Formula  Symmetry  System  Theory  Remark  Result
Ru(0001) surface, no adsorbates or surface termination groups  -  reaction InMe3 → InMe2* + Me* (dissociative adsorption), 1.01 nm² supercell  r²SCAN+rVV10  not checked against measurements  reaction energy (from the separated reactants to the product) -2.92 eV; reaction energy (from the separated reactants to the product, at the best site found) -3.01 eV
inward diffusion of O at the Ni-terminated δ-Ni2Si(100) surface  -  axes b < a < c, the most weakly bound atom of an adsorbed layer of 5.7 O atoms/nm² (3 per cell), with the others left on the surface, from its most stable site up to 2.15 Å deep to that 2.15 to 4.3 Å deep  BEEF-vdW + harmonic transition-state theory on rescaled rev-vdW-DF2 geometries and vibrations  not checked against measurements; a whole plane shifted sideways, so it may depend on the slab's size  log10 of the rate constant in s⁻¹ (200 °C) -10.5; log10 of the rate constant in s⁻¹ (300 °C) -6.4; log10 of the rate constant in s⁻¹ (400 °C) -3.6
O vacancy occupied by two H in amorphous In-Ga-Zn oxide with In:Ga:Zn = 3:1:2  -  E_F − E_CBM = 0, vs. ½O2 and ½H2  HSE06 (relaxed in HSE06)  a learned potential made the glass; not checked against measurements  standard deviation over sites of the formation energy (charge +2) 0.46 eV; standard deviation over sites of the formation energy (charge 0) 0.36 eV
a-In-Ga-O (cation ratio In:Ga = 3:1)  -  108 O atoms, quenched sample no. 4, free of defects  LAK on r²SCAN geometries  such values missed their lab check; a learned potential made the glass  mean size of the quadrupole coupling C_Q of ¹⁷O (over all) 3.42 MHz; mean size of the quadrupole coupling C_Q of ¹⁷O (over the 50 bonded to 3 metals) 4.60 MHz; mean size of the quadrupole coupling C_Q of ¹⁷O (over the 57 bonded to 4 metals) 2.41 MHz
amorphous HfO2 with 6.7 OH per 100 Å² of surface  -  reaction O-H* + HfCp(NMe2)3 → O-Hf(C5H5)(NMe2)2* + HNMe2 (HfCp(NMe2)3 = (cyclopentadienyl)tris(dimethylamido)hafnium) at a full inhibitor layer of 3-hexyne (bound by hexyne + H* → C6H11*; 2.5 per nm²), surface cell area 1.19 nm²  r²SCAN+rVV10  not checked against measurements; a surface atom is drawn up, over an unknown barrier; one patch of a glass that a learned potential made  reaction energy (from the separated reactants to the adsorbed products) 0.50 eV; reaction energy (from the separated reactants to the separated products) 0.14 eV
dissociative electron attachment to gas-phase TiF(OH) yielding Ti(OH)⁻ + F  -  -  B2GP-PLYP-D3(BJ)//ωB97X-D3(BJ)  not checked against measurements  thermochemical threshold energy at 0 K 5.91 eV
native oxide of tungsten, modeled as amorphous WO3 with 4.1 OH per nm²  -  reaction O-H* + HfCl4 → O-HfCl3* + HCl at a full inhibitor layer of (dimethylamino)trimethylsilane (bound by SiMe3(NMe2) + H* → SiC3H9* + C2H7N; 2.7 per nm²), less one molecule per cell,, surface cell area 1.46 nm²  optB88-vdW//r²SCAN+rVV10  not checked against measurements; one patch of a glass that a learned potential made  reaction energy (from the separated reactants to the separated products) 0.12 eV
fourth intermediate in the aqueous cleavage of the Si-O bond of SiF3-OSi(OH)3 (a cluster model of SiO2) by water (helped by NH3)  -  3 further explicit waters, etchant at 1 mol/L, associative path; at this point: adduct  B3LYP-D4/C-PCM  -  Si-O distance (bond to the leaving group) 2.005 Å
non-crystalline In–Ga–Zn oxide with [In]:[Ga]:[Zn] = 2:3:1  -  O atom (bonded to 1 In and 2 Ga; 3.66 Å from the defect) at interstitial H (charge +1; as a hydroxyl; nearest metals Ga at 2.4 Å, In at 2.6 Å, In at 2.9 Å, Zn at 3.0 Å and Ga at 3.1 Å)  HSE06 on r²SCAN geometries  such values missed their lab check; a learned potential made the glass; includes a lasting rearrangement of the glass  quadrupole coupling C_Q of ¹⁷O 5.55 MHz
the aqueous cleavage of the Si-O bond of SiH(SiH3)2-OH (a cluster model of silicon) by H3PO4  -  3 further explicit waters, etchant at 1 mol/L, direct path with no adduct  LC-ωPBE-D3(BJ)/SMD//B3LYP-D4  this method missed its lab check; the change with temperature is unreliable  log10 of the Eyring rate per bond in s⁻¹ (80 °C, 1 mol/L of etchant) 3.2; log10 of the Eyring rate per bond in s⁻¹ (160 °C, 1 mol/L of etchant) 3.2
(0001) face of SiC (4H polytype) bearing one OH per uppermost Si atom  -  Hf atom (bonded to 4 O, and to 3 O of the surface) of intact adsorbed Hf(OMe)4, surface coverage 1.02 nm⁻²  r²SCAN ΔSCF on r²SCAN+rVV10 geometries  not checked against measurements; an idealized termination; less sure for a transition metal in a compound  core-level Hf 4f7/2 binding-energy shift (relative to Hf bonded to 4 O in gaseous Hf(OMe)4) -0.56 eV; initial-state part of the Hf 4f7/2 shift (relative to Hf bonded to 4 O in gaseous Hf(OMe)4) 0.67 eV; final-state (screening) part of the Hf 4f7/2 shift (relative to Hf bonded to 4 O in gaseous Hf(OMe)4) -1.23 eV
gas-phase electron-impact dissociative ionization e + Mo(O)H → MoH⁺ + O + 2e  -  -  B2GP-PLYP-D3(BJ)//ωB97X-D3(BJ)  not checked against measurements  thermochemical threshold energy at 0 K 13.63 eV
single Rh atom on suspended single-layer 1H-NbS2 with one V_S in the top face  -  -  RPBE on rev-vdW-DF2 geometries  not checked against measurements; a trap on the path costs more to leave; from below, a trap on the path costs more to leave  barrier to pass through the sheet from where it lands (from above) 1.38 eV; barrier to pass through the sheet from where it lands (from below) 1.33 eV
IrSi thermal ALD (IrCl3 → SiH2I2 pulse sequence) on IrSi(011) (Si-terminated, b < a < c)  -  doses: 10 Pa for 2 s then 100 Pa for 10 s, with 5 s purges  a mean-field microkinetic model on RPBE//rev-vdW-DF2 (worse than guessing on published processes)  this model missed its lab check; growth from the precursor alone may be false; some by-products' volatility is assumed; saturation is unsure, as dense layers rebuild the surface; unlimited, CVD-like growth from an endless supply of gas, off the film's composition  net Ir growth per cycle (200 °C) 170 atoms/nm²; net Si growth per cycle (200 °C) 0.015 atoms/nm²; net Ir growth per cycle (300 °C) 9400 atoms/nm²; net Si growth per cycle (300 °C) 0.88 atoms/nm²; net Ir growth per cycle (400 °C) 84000 atoms/nm²; net Si growth per cycle (400 °C) 3.4 atoms/nm²
HfO2/SiO2:N/Si(001)  -  mean line of the regular O atoms inside the amorphous HfO2 in a stack  PBEsol ΔSCF on HSE06 geometries  one small model of the interface; includes this model's interface dipole  core-level O 1s binding-energy shift (relative to the mean line inside the amorphous SiO2 on the channel's upper face) -1.13 eV
the aqueous cleavage of the Si-O bond of Si(OH)3-OSn(OH)3 (a cluster model of a silicate of Sn) by H3PO4  -  3 further explicit waters, etchant at 1 mol/L, associative path  ωB97M-V/SMD//B3LYP-D4  this method missed its lab check; includes the metal's uptake of water; the metal may hold too few waters; forms with a further bridge, which can be much lower, were left out  Gibbs energy of the reactant complex relative to the separated reactants (25 °C) -40.1 kJ/mol; Gibbs energy of the first transition state relative to the separated reactants (Si-O forms, 25 °C) -6.8 kJ/mol; Gibbs energy of the first intermediate relative to the separated reactants (adduct, 25 °C) -11.8 kJ/mol; Gibbs energy of the second transition state relative to the separated reactants (H transfer, 25 °C) -3.0 kJ/mol; Gibbs energy of the second intermediate relative to the separated reactants (adduct, 25 °C) -8.7 kJ/mol; Gibbs energy of the third intermediate relative to the separated reactants (adduct, 25 °C) 11.6 kJ/mol
interstitial oxygen in amorphous In2O3  -  peroxide configuration when the defect charge is 0, one O coordinated to In at 2.13 and 2.32 Å, the other to In at 2.18, 2.20 and 2.47 Å  DFT-r2SCAN  a learned potential made the glass; not checked against measurements, and a related check on crystals missed; a single hole may be bound too weakly; one site in one model  transition level below conduction band (-1/-2) 0.56 eV; transition level above valence band (-1/-2) 0.43 eV
gas-phase dissociative electron attachment e⁻ + HfCpH2 → HfCpH⁻ + H  -  -  r²SCAN-D4//ωB97X-D3(BJ)  not checked against measurements  thermochemical threshold energy at 0 K 2.71 eV
gas-phase dissociative ionization e⁻ + SnMe3(SiCl3) → SnMe2(SiCl3)⁺ + CH3 + 2 e⁻  -  -  PBE0-D3(BJ)//ωB97X-D3(BJ)  not checked against measurements  thermochemical threshold energy at 0 K 9.60 eV
MoSi2 film grown by thermal ALD from sequential Mo(C6H6)2 and SiH4 exposures, in that order, on Si-terminated tetragonal-phase MoSi2(112)  -  doses: 10 Pa for 2 s then 100 Pa for 10 s, with 5 s purges  a mean-field microkinetic model on optB88-vdW//rev-vdW-DF2 (worse than guessing on published processes)  this model missed its lab check; the model has no sink for the precursor's carbon, so any that stays limits growth; saturation is unsure, as dense layers rebuild the surface; self-limited growth  net Mo growth per cycle (400 °C) 2.6 atoms/nm²; net Si growth per cycle (400 °C) 5.2 atoms/nm²
La3V2N6  I4/mmm  r2SCAN structure  r²SCAN+SOC  -  product ρλ of resistivity and mean free path (constant mean free path, along a) 22.1 ×10⁻¹⁶ Ω m²; product ρλ of resistivity and mean free path (constant mean free path, along c) 216 ×10⁻¹⁶ Ω m²; product ρλ of resistivity and mean free path (constant mean free path, from the conductivity's mean over directions) 31.6 ×10⁻¹⁶ Ω m²
reaction Ir(CH2CHCHCH2)(Cp)* + O* → Ir(CH2CHCCH2)(Cp)* + OH* on Ir(111)  -  -  RPBE//rev-vdW-DF2  a lower path, on which other bonds change too, may exist; no saddle was found on the path  energy of the proposed path's top above the separately adsorbed reactants 0.60 eV
solid Hf(C5H4Me)2Cl2  -  molecular crystal, space group Pnma, 4 formula units per primitive cell  rev-vdW-DF2  -  mean Hf-Cl bond length 2.433 Å; mean Hf-C bond length 2.495 Å; shortest intermolecular C-H contact 2.67 Å; shortest intermolecular Cl-H contact 2.79 Å; shortest intermolecular Cl-C contact 3.55 Å; shortest intermolecular Hf-Cl contact 4.15 Å
perovskite-phase NaTaO3  -  orthorhombic Pnma film, (001) epitaxy, isotropic in-plane strain -1%, pseudocubic axes b ≥ a  PBEsol on r²SCAN+rVV10 geometries  not checked against measurements  mean Born effective charge of Na along a 1.07 e; mean Born effective charge of Na along b 1.07 e; mean Born effective charge of Na along c 1.08 e; mean Born effective charge of Ta along a 8.28 e; mean Born effective charge of Ta along b 8.28 e; mean Born effective charge of Ta along c 8.29 e